Calculated properties

Formula; Symmetry; Case; Theory; Remark; Result
MgCd₂S₃; P-3m1; (10-10) surface, 13.1 Å thick; mTASK; -; calculated lowest direct band-gap energy E_dir 2.145 eV
9R-BaRuO3; R-3m; Nb substituting for Ru (site 1 of 2), 1 in 6; HSE06 hybrid DFT; -; mean density of states in a window of roughly ±0.4 eV centred on EF 0.310 states/eV per atom
TaRu₂RhAl₂; P4mm; neutral rhodium vacancy (VRh) (site 2 of 2), 48-atom cell, chemical potentials of the pure elements; r²SCAN+SOC; doubtful: it includes the strain energy of another functional's geometry; energy of formation 2.92 eV
TaV2Fe3; P4/mmm; (110) surface, 9.9 Å film; HSE06 hybrid DFT; -; calculated band gap 0.00 eV